Computed values

The ligand transfer F* + SiCl3(CH3) → Cl* + SiFCl2(CH3), which hands Cl to a top Li atom (originally bonded to 5 F) on LiF (100) (in-plane supercell area: 1.18 nm2) was studied in RPBE//r²SCAN+rVV10 (remark: not checked against measurements; the product has a lower form), where its reaction energy from the separated reactants to the separated products equals 1.07 eV and its desorption energy (E_des) of the gas-phase product equals -0.02 eV. A random atom in amorphous oxide of Ga and Zn in the atomic ratio 1:2 (no defects introduced) was studied in HSE06 ΔSCF on r²SCAN geometries (remark: not checked against measurements; a learned potential made the glass), where its ΔEB(Zn 2p) relative to the Zn average in the defect-free film (mean of the 3 sites coordinated to 5 O) equals 0.05 eV. Within r²SCAN on HSE06 geometries, the Al(Hf)–La(Hf) complex in monoclinic hafnia (charge -1, spin 1/2, about C1 symmetry, nucleus: O with 1 Al at 1.87 Å, 1 O at 2.11 Å, 1 Hf at 2.13 Å and 1 La at 2.47 Å, with the most spin) (remark: this charge is never the stable one) is found to have a nuclear quadrupole coupling constant of ¹⁷O of -6.91 MHz and a net unpaired spin inside the atomic Voronoi polyhedron of 0.466 electrons. Within PBEsol, the band of the C-H stretch of CH3 bonded to three Ru (the lower in wavenumber of 2 such; one mode per cell) at the reacting site after the step AlMe3 → AlMe2* + Me* on (2×2)-O/Ru(0001), 0.25 ML in hcp hollow sites (slab model with a cell area of 1.0 nm²) (remark: such values missed their lab check in r2SCAN+rVV10; the product may have lower forms) is found to have a harmonic wavenumber of 2385 cm^-1. The point defect Fᵢ in N3 Nb4 (I4/mmm) (ground-state site, kick-out geometry with F on the N site, F neighbors: 6 Nb and 6 N, matrix N shifted off-lattice) was studied in r²SCAN (remark: rough, from a coarse k-mesh), where its Ω_rel equals 8.6 Å³. Within PBEsol on r²SCAN geometries, Ag on Zr's site in ZrB2 (P6/mmm) (remark: not checked against measurements; may not be converged with the cell's size) is found to have a heat of solution of silver (references: bulk Ag and bulk Zr) of 5.94 eV. Within HSE06, the Sr(Hf)–Y(Hf) complex in ordered Hf₀.₅Zr₀.₅O₂ (Pc) (polar orthorhombic phase, Hf and Zr in alternate (001) planes, charge 0, spin 1/2, about C1 symmetry, nucleus: O with 2 Zr at 2.07 to 2.08 Å, 1 Y at 2.25 Å and 1 Sr at 2.86 Å, 2.63 Å from the atom with the most spin) (remark: a lower, rearranged state exists) is found to have an isotropic ¹⁷O hyperfine constant A_iso of -11.0 MHz, an anisotropic ¹⁷O hyperfine coupling constant b (A∥ = a + 2b) of -8.86 MHz, a nuclear quadrupole coupling constant of ¹⁷O of 0.99 MHz, an EFG asymmetry (Vxx − Vyy)/Vzz of 0.55, a net unpaired spin inside the atomic Voronoi polyhedron of 0.050 electrons and a net s-electron spin within the atom's projector augmented-wave sphere of 0.002 electrons. The Cl(O)–Zn(Al) complex in corundum (aluminum oxide) (charge +1, spin 1/2, about C1 symmetry, nucleus: Cl with 3 Al at 2.14 to 2.25 Å and 1 Zn at 2.41 Å, part of the defect, 2.7 Å from the atom with the most spin) was studied in r²SCAN on HSE06 geometries, where its net unpaired spin inside the atomic Voronoi polyhedron equals 0.008 electrons. The ligand transfer F* + Ga(NMe2)3 → NMe2* + GaF(NMe2)2, which hands NMe2 to a top Zr atom (originally bonded to 6 F) on β-ZrF₄ (1̄11) facet (in-plane supercell area: 1.80 nm2) was studied in HSE06-D3(BJ)//r²SCAN+rVV10 (remark: r2SCAN+rVV10 missed its lab check on barriers; a higher saddle may lie on the way; a lower path may exist; a more strongly bound state lies off this path), where its maximum energy climb along the path through desorption, from any state to a later one equals 1.57 eV. bismuth at the coincidence interface of copper (111) with silicon-terminated 3C-SiC(111) (solute coverage 1 atom per 0.72 nm², 13:9 coincidence cell, 13.9° rotation, SiC strained -1.4% and -1.4%) was studied in PBEsol (remark: the same calculation in r2SCAN missed its lab check; an idealized interface, with no sites tried inside the SiC; the conductor would break within itself first; includes a transfer of charge that parted faces wouldn't have), where its solute-induced change in the work of separation per solute atom in the Rice-Wang model, solute on the SiC side after fracture (negative = embrittling) equals -3.66 eV. Within HSE06, the point defect Au(Al) in ordered In₀.₂₅Al₀.₇₅P (P4̄3m) (alloy with an ordered atomic arrangement) is found to have a d_min(Au–P), q = +1 of 2.41 angstrom, a displacement of Au from the lattice site in charge state +1 of 0.08 angstrom, a d_min(Au–P), q = 0 of 2.44 angstrom, a displacement of Au from the lattice site in charge state 0 of 0.04 angstrom, a d_min(Au–P), q = -1 of 2.44 angstrom and a displacement of Au from the lattice site in charge state -1 of 0.00 angstrom. Within DD-r²SCAN, Mg on Ga's site next to Zn on Ga's site in beta-Ga2O3 (C2/m) (in its lowest form at each charge) (remark: the pair may not be bound; its two charges lie on unlike sites or axes; not checked against measurements) is found to have a transition level ε(2-/1-) measured from the VBM of 2.38 eV, a ∂(ε(-1/-2) − E_VBM)/∂P of -1 meV/GPa and a pressure coefficient of the (-1/-2) transition level relative to the conduction band, as depth below the CBM of 46 meV/GPa. InGaZnO₄ (R3m) containing 1.4×10²¹ cm⁻³ of B_In defects (11.1% of In sites) (crystal with Ga and Zn in separate layers, periodic array of neutral dopants, at the undoped r2SCAN lattice, second-lowest competing form, site symmetry m) was studied in r²SCAN (remark: not checked against measurements), where its energy relative to the preferred form with site symmetry m equals 0.29 eV, its average first-shell distance around boron equals 2.267 angstrom, its smallest interatomic separation between B and its nearest neighbors (NN) equals 1.393 angstrom, its maximum B–ligand bond length equals 3.230 angstrom and its displacement of the B atom from its ideal lattice site equals 1.10 angstrom. A Ga atom (bonded to 4 O; 3.67 Å from the defect) at interstitial H (charge +1; as a hydroxyl; nearest metals In at 2.5 Å, Zn at 2.5 Å, Zn at 2.5 Å, Ga at 2.8 Å and Zn at 3.1 Å) in non-crystalline InGaZnO₄ was studied in r²SCAN (remark: not checked against measurements; a learned potential made the glass; without the cell's charged background, about 0.2 eV higher per unit of positive charge; with the core hole its sign may differ), where its Ga 1s XPS binding energy shift (initial-state approximation) referenced to the mean of all Ga sites in the defect-free film equals 0.10 eV and its initial-state Ga 1s core-level binding energy shift relative to the same atom in the defect-free structure equals 0.04 eV. Within r²SCAN+rVV10, a free-standing (110)-cut membrane of rutile-structured GeO₂ (P42/mnm) comprising 4 cationic layers (2×1 periodicity, each surface with 1 × (3 O swapped for 2 N) per 36 Å² cell) (remark: the same calculation in HSE06 missed its lab check; the k-mesh can miss a band edge) is found to have a mean bulk-based ionization potential (IP) of the top and bottom surfaces of 8.16 eV. A Zn atom (bonded to 4 O; 3.38 Å from the defect) at an O vacancy holding one H (charge +1; as H on metal; the missing O was bonded to 4 Zn; nearest metals Zn at 1.8 Å, Zn at 1.8 Å, Zn at 2.0 Å, Zn at 2.4 Å and Zn at 3.1 Å) in amorphous oxide of In and Zn in the atomic ratio 1:2 was studied in HSE06 on r²SCAN geometries (remark: such values missed their lab check; a learned potential made the glass), where its ⁶⁷Zn quadrupolar coupling constant C_Q equals -6.1 MHz.